DFT results

rock-salt MgO, Sb diffusing interstitially, path: the lowest for long-range travel, charge -1; DFT-r2SCAN (remark: it may have changed its form; not checked against measurements); migration barrier at +2% biaxial strain in the (001) plane in the most favourable orientation 0.656 eV